DFT (r2SCAN) predicts that YGa2 [P6/mmm] (geometry optimized at the r²SCAN level) (remark: the lattice has imaginary phonons at 295 K in one or more functionals) has a ρλ along the a axis at constant λ of 14.5 ×10⁻¹⁶ Ω m², a ρ₀λ product along c (constant mean free path approximation) of 18.8 ×10⁻¹⁶ Ω m² and a ρλ (constant λ, from direction-averaged σ) of 15.7 ×10⁻¹⁶ Ω m².

DLPNO-CCSD(T)/CBS//B3LYP-D4 plus ωB97M-V/SMD solvation gives the formation of HfF(NH2)3 and Hf(NH2)4 from HF and Hf(NH2)3(NHHf(NH2)3) in an aqueous medium (1 molar in pure water, molecules treated as undissociated, explicit solvent omitted) (remark: checked against only a few measurements; the continuum hydrates HF too weakly) a free-energy change ΔG from reactants to products at 25 °C of -110.4 kJ/mol.

r2SCAN+rVV10 gives a C atom (in C5HF6O2; bonded to 3 F and C; C-F 1.31 to 1.42 Å, C-C 1.57 Å) of reacted hexafluoroacetylacetone (enol) (split into C5HF6O2 (on Ga and O) and H (on O)) on adsorbate-free β-Ga2O3(010) (surface coverage 0.73 nm⁻²) (remark: the surface is metastable, as it has a lower form; other products may be lower) a vertical position with respect to the top non-H surface atom prior to adsorption of 2.7 Å.

PBE0-D3(BJ)//ωB97X-D3(BJ) predicts that the gas-phase EI fragmentation TiCl3(OH) + e⁻ → [TiCl2(OH)]⁺ + Cl + 2e⁻ (remark: not checked against measurements) has a thermochemical onset at 0 K of 12.37 eV.